First-principles data

crystal & space group & theory & result \\
\hline
tetragonal GeMgO₄Zn & P4₁22 & DFT-r2SCAN & average QTAIM atomic volume of Mg 4.5 Å^3; average QTAIM atomic volume of Zn 10.7 Å^3; average QTAIM atomic volume of Ge 6.1 Å^3; average QTAIM atomic volume of O 12.6 Å^3 \\
NbFe4In & F-43m & DFT-r2SCAN & average QTAIM atomic volume of Nb 15.4 Å^3; average QTAIM atomic volume of Fe 12.8 Å^3; average QTAIM atomic volume of In 17.0 Å^3 \\
triclinic C₁₁H₇ClO₃ & P1̄ & r²SCAN+rVV10 & average QTAIM atomic volume of C 9.1 Å^3; average QTAIM atomic volume of H 6.0 Å^3; average QTAIM atomic volume of O 15.7 Å^3; average QTAIM atomic volume of Cl 29.7 Å^3 \\
orthorhombic YSF (yttrium sulfide fluoride) & Pnma & DFT-r2SCAN & average QTAIM atomic volume of Y 13.5 Å^3; average QTAIM atomic volume of S 33.7 Å^3; average QTAIM atomic volume of F 14.3 Å^3 \\
thiospinel CuRh₂S₄ & - & DFT-r2SCAN & average QTAIM atomic volume of Cu 13.8 Å^3; average QTAIM atomic volume of Rh 13.6 Å^3; average QTAIM atomic volume of S 19.2 Å^3 \\
tetragonal MnW₈ & I4/mmm & DFT-r2SCAN & average QTAIM atomic volume of W 16.1 Å^3; average QTAIM atomic volume of Mn 11.6 Å^3 \\
tetragonal PtSc₄Zn₃ & P4/mmm & DFT-r2SCAN & average QTAIM atomic volume of Sc 11.7 Å^3; average QTAIM atomic volume of Pt 27.2 Å^3; average QTAIM atomic volume of Zn 24.0 Å^3 \\
tetragonal BaCuSi₂O₆ (Chinese purple) & I4/mmm & DFT-r2SCAN & average QTAIM atomic volume of Ba 24.9 Å^3; average QTAIM atomic volume of Cu 12.1 Å^3; average QTAIM atomic volume of Si 2.8 Å^3; average QTAIM atomic volume of O 15.9 Å^3 \\
monoclinic Ga₂Ni₄Zn₃ & C2/m & DFT-r2SCAN & average QTAIM atomic volume of Ni 12.2 Å^3; average QTAIM atomic volume of Zn 11.5 Å^3; average QTAIM atomic volume of Ga 12.2 Å^3 \\
monoclinic Ir₇V₃ & C2/m & DFT-r2SCAN & average QTAIM atomic volume of V 8.6 Å^3; average QTAIM atomic volume of Ir 16.0 Å^3 \\
CaH4I2O10·4H2O & C2/c & r²SCAN+rVV10 & average QTAIM atomic volume of Ca 11.6 Å^3; average QTAIM atomic volume of H 1.7 Å^3; average QTAIM atomic volume of I 8.8 Å^3; average QTAIM atomic volume of O 15.4 Å^3 \\
cubic Co₂PdSe₄ & Fd3̄m & DFT-r2SCAN & average QTAIM atomic volume of Co 10.4 Å^3; average QTAIM atomic volume of Pd 20.9 Å^3; average QTAIM atomic volume of Se 21.4 Å^3 \\
monoclinic P₃S₄Sc₈ & C2/m & DFT-r2SCAN & average QTAIM atomic volume of Sc 12.6 Å^3; average QTAIM atomic volume of P 27.8 Å^3; average QTAIM atomic volume of S 25.0 Å^3 \\
Ba4SrAl5Sn & P-6m2 & DFT-r2SCAN & average QTAIM atomic volume of Ba 30.3 Å^3; average QTAIM atomic volume of Sr 23.8 Å^3; average QTAIM atomic volume of Al 28.1 Å^3; average QTAIM atomic volume of Sn 62.6 Å^3 \\
orthorhombic As₂NiZr₃ & Pnma & DFT-r2SCAN & average QTAIM atomic volume of Zr 16.0 Å^3; average QTAIM atomic volume of Ni 14.2 Å^3; average QTAIM atomic volume of As 22.7 Å^3 \\
trigonal FeO₆RuTi & P3̄1c & r²SCAN+U & average QTAIM atomic volume of Fe 7.8 Å^3; average QTAIM atomic volume of Ti 6.7 Å^3; average QTAIM atomic volume of Ru 9.7 Å^3; average QTAIM atomic volume of O 11.6 Å^3 \\
NiFeTa4O12 & Cmmm & r²SCAN+U & average QTAIM atomic volume of Ni 9.1 Å^3; average QTAIM atomic volume of Fe 9.4 Å^3; average QTAIM atomic volume of Ta 8.9 Å^3; average QTAIM atomic volume of O 12.7 Å^3 \\
rhombohedral HgI₆K₂U & R3 & r²SCAN+U & average QTAIM atomic volume of K 24.0 Å^3; average QTAIM atomic volume of Hg 48.1 Å^3; average QTAIM atomic volume of U 22.1 Å^3; average QTAIM atomic volume of I 56.8 Å^3 \\
moskvinite KNa₂O₁₅Si₆Y & - & DFT-r2SCAN & average QTAIM atomic volume of K 20.9 Å^3; average QTAIM atomic volume of Na 8.5 Å^3; average QTAIM atomic volume of Y 12.5 Å^3; average QTAIM atomic volume of Si 2.8 Å^3; average QTAIM atomic volume of O 18.1 Å^3 \\
KPuO4 & C2/c & r²SCAN+U & average QTAIM atomic volume of K 19.5 Å^3; average QTAIM atomic volume of Pu 13.5 Å^3; average QTAIM atomic volume of O 15.7 Å^3 \\
Mg2Co3CrS8 & R-3m & DFT-r2SCAN & average QTAIM atomic volume of Mg 6.3 Å^3; average QTAIM atomic volume of Co 9.5 Å^3; average QTAIM atomic volume of Cr 9.6 Å^3; average QTAIM atomic volume of S 23.7 Å^3 \\
rhombohedral Co₈Sc₃Zn & R3m & DFT-r2SCAN & average QTAIM atomic volume of Sc 10.5 Å^3; average QTAIM atomic volume of Co 14.3 Å^3; average QTAIM atomic volume of Zn 14.1 Å^3 \\
rhombohedral La₃N₂ & R3̄m & r²SCAN+rVV10 & average QTAIM atomic volume of La 26.5 Å^3; average QTAIM atomic volume of N 15.4 Å^3 \\
monoclinic Ag₄La₃Si₂ & C2/m & DFT-r2SCAN & average QTAIM atomic volume of La 23.0 Å^3; average QTAIM atomic volume of Ag 24.4 Å^3; average QTAIM atomic volume of Si 25.5 Å^3 \\
Fr2LiCoF6 & C2/m & r²SCAN+U & average QTAIM atomic volume of Fr 35.7 Å^3; average QTAIM atomic volume of Li 3.5 Å^3; average QTAIM atomic volume of Co 7.3 Å^3; average QTAIM atomic volume of F 15.1 Å^3 \\
LaNi2Si & R-3m & DFT-r2SCAN & average QTAIM atomic volume of La 22.4 Å^3; average QTAIM atomic volume of Ni 15.2 Å^3; average QTAIM atomic volume of Si 16.6 Å^3 \\
rhombohedral AgAl₇ & R3̄m & DFT-r2SCAN & average QTAIM atomic volume of Ag 18.8 Å^3; average QTAIM atomic volume of Al 15.7 Å^3 \\
monoclinic Al₄IrPd & C2/m & DFT-r2SCAN & average QTAIM atomic volume of Ir 31.3 Å^3; average QTAIM atomic volume of Pd 24.9 Å^3; average QTAIM atomic volume of Al 7.4 Å^3 \\
orthorhombic Eu₂Ga₄PdRh & Amm2 & DFT-r2SCAN & average QTAIM atomic volume of Eu 20.1 Å^3; average QTAIM atomic volume of Rh 21.6 Å^3; average QTAIM atomic volume of Pd 21.5 Å^3; average QTAIM atomic volume of Ga 19.3 Å^3 \\
hexagonal B₄Ir₃Ti & P6₃/m & DFT-r2SCAN & average QTAIM atomic volume of Ti 8.9 Å^3; average QTAIM atomic volume of Ir 16.2 Å^3; average QTAIM atomic volume of B 6.6 Å^3 \\
monoclinic KSSbSe & C2 & r²SCAN+rVV10 & average QTAIM atomic volume of K 21.5 Å^3; average QTAIM atomic volume of Sb 28.3 Å^3; average QTAIM atomic volume of Se 37.5 Å^3; average QTAIM atomic volume of S 34.8 Å^3 \\
Eu2ScSbO6 & Fm-3m & DFT-r2SCAN & average QTAIM atomic volume of Eu 18.0 Å^3; average QTAIM atomic volume of Sc 7.9 Å^3; average QTAIM atomic volume of Sb 8.3 Å^3; average QTAIM atomic volume of O 13.1 Å^3 \\